trigonal Al$_{4}$PAs$_{3}$(11$\bar{2}$0) (space group P3m1), slab thickness = 9.9 Å by WC (remark: doubtful: it includes the strain energy of another functional's geometry) → γ$_{surf}$ 0.8 J m⁻²
InNiSb (space group F-43m), (110) surface, 10.9 Å film by optB86b-vdW (remark: doubtful: it includes the strain energy of another functional's geometry) → γ$_{surf}$ 0.8 J m⁻²
orthorhombic AgF$_{2}$(010) (space group Pbcn), slab thickness = 15.9 Å by r²SCAN → γ$_{surf}$ 0.9 J m⁻²
orthorhombic LaCoAl(100) (space group Pbcm), slab thickness = 16.7 Å by vdW-DF3-opt1 (remark: doubtful: it includes the strain energy of another functional's geometry) → γ$_{surf}$ 0.9 J m⁻²
cubic ScNi(110) (space group Pm$\bar{3}$m), slab thickness = 4.4 Å by DFT-LDA → γ$_{surf}$ 1.5 J m⁻²
Sc8C2O (space group C2/m), (110) surface, 16.8 Å film by DFT-LDA (remark: doubtful: it includes the strain energy of another functional's geometry) → γ$_{surf}$ 1.6 J m⁻²
trigonal Au$_{2}$Cu$_{2}$Sn$_{3}$Bi(11$\bar{2}$0) (space group P3m1), slab thickness = 6.4 Å by PET-MAD-S 1.6 (machine-learned potential) → γ$_{surf}$ 0.7 J m⁻²
rhombohedral TiV$_{2}$NiSi$_{2}$(11$\bar{2}$0) (space group R$\bar{3}$m), slab thickness = 7.4 Å by r²SCAN → γ$_{surf}$ 1.6 J m⁻²
orthorhombic NaNiO$_{2}$(010) (space group Pmmn), slab thickness = 11.3 Å by GGA-PBEsol → γ$_{surf}$ 0.1 J m⁻²
trigonal PdAuNiSn$_{2}$(11$\bar{2}$0) (space group P3m1), slab thickness = 8.7 Å by vdW-DF3-opt1 (remark: doubtful: it includes the strain energy of another functional's geometry) → γ$_{surf}$ 1.0 J m⁻²
tetragonal Co$_{4}$Pt$_{5}$Zn(110) (space group P4/mmm), slab thickness = 5.7 Å by MACE-MPA-0 (machine-learned potential) → γ$_{surf}$ 1.9 J m⁻²
rhombohedral In$_{4}$GaTe$_{3}$Se$_{2}$(010) (space group R3m), slab thickness = 8.4 Å by r²SCAN (remark: doubtful: it includes the strain energy of another functional's geometry) → γ$_{surf}$ 0.2 J m⁻²
cubic TiCrIrZn(110) (space group F$\bar{4}$3m), slab thickness = 4.3 Å by r²SCAN (remark: doubtful) → γ$_{surf}$ 2.1 J m⁻²
tetragonal BaGaAl(100) (space group P4/nmm), slab thickness = 4.4 Å by r²SCAN → γ$_{surf}$ 0.7 J m⁻²
orthorhombic Hf$_{2}$N(010) (space group Pnnm), slab thickness = 8.2 Å by GGA-PBEsol → γ$_{surf}$ 2.7 J m⁻²
tetragonal RuRh$_{2}$Ga$_{3}$(110) (space group P4/mmm), slab thickness = 8.5 Å by PET-MAD-S 1.6 (machine-learned potential) → γ$_{surf}$ 1.7 J m⁻²
Zn5S2SeTe2 (space group Cm), (010) surface, 8.1 Å film by r²SCAN → γ$_{surf}$ 0.3 J m⁻²
Ti5O2 (space group C2/c), (001) surface, 5.4 Å film by GGA-PBEsol → γ$_{surf}$ 2.2 J m⁻²
orthorhombic PdAu$_{2}$In$_{6}$(001) (space group Immm), slab thickness = 13.7 Å by GGA-PBEsol → γ$_{surf}$ 0.8 J m⁻²
tetragonal Au$_{3}$Ag$_{2}$(110) (space group I4/mmm), slab thickness = 8.1 Å by DFT-LDA (remark: doubtful: it includes the strain energy of another functional's geometry) → γ$_{surf}$ 1.4 J m⁻²
tetragonal LaIr$_{2}$In$_{2}$(100) (space group I4/mmm), slab thickness = 6.4 Å by HSEsol+SOC (remark: doubtful: it includes the strain energy of another functional's geometry) → γ$_{surf}$ 1.3 J m⁻²
orthorhombic Ca$_{2}$PtAu(010) (space group Amm2), slab thickness = 7.8 Å by r²SCAN → γ$_{surf}$ 0.9 J m⁻²
monoclinic PbSnSSe(010) (space group P2$_{1}$/m), slab thickness = 4.2 Å by DFT-LDA (remark: doubtful: it includes the strain energy of another functional's geometry) → γ$_{surf}$ 0.3 J m⁻²
BaZnTiSe4 (space group P4/nbm), (101) surface, 9.6 Å film by mBEEF (remark: doubtful: it includes the strain energy of another functional's geometry) → γ$_{surf}$ 0.4 J m⁻²
tetragonal IrCo$_{2}$Al(110) (space group P4/mmm), slab thickness = 7.4 Å by DFT-LDA (remark: doubtful: it includes the strain energy of another functional's geometry) → γ$_{surf}$ 3.4 J m⁻²
monoclinic In$_{2}$Ga$_{2}$STe$_{5}$(010) (space group Cm), slab thickness = 6.2 Å by optPBE-vdW (remark: doubtful: it includes the strain energy of another functional's geometry) → γ$_{surf}$ 0.4 J m⁻²
tetragonal BaPd$_{4}$Ge$_{4}$(101) (space group I4/m), slab thickness = 8.3 Å by MS-PBEl (remark: doubtful: it includes the strain energy of another functional's geometry) → γ$_{surf}$ 0.8 J m⁻²
monoclinic Pb$_{7}$Se$_{6}$Te(001) (space group C2/m), slab thickness = 9.6 Å by GGA-PBEsol → γ$_{surf}$ 0.3 J m⁻²
orthorhombic Sc$_{3}$Se$_{2}$S(001) (space group Immm), slab thickness = 17.1 Å by HISS (remark: doubtful: it includes the strain energy of another functional's geometry) → γ$_{surf}$ 0.7 J m⁻²
tetragonal TiNbMnRu(110) (space group P4mm), slab thickness = 6.4 Å by r2SCAN+rVV10 (remark: doubtful) → γ$_{surf}$ 2.8 J m⁻²
rhombohedral BaRhZn$_{2}$(11$\bar{2}$0) (space group R3m), slab thickness = 6.5 Å by GGA-PBEsol → γ$_{surf}$ 0.9 J m⁻²
cubic NiCuAl$_{2}$(110) (space group Fm$\bar{3}$m), slab thickness = 10.3 Å by OFR2 (remark: doubtful: it includes the strain energy of another functional's geometry) → γ$_{surf}$ 1.4 J m⁻²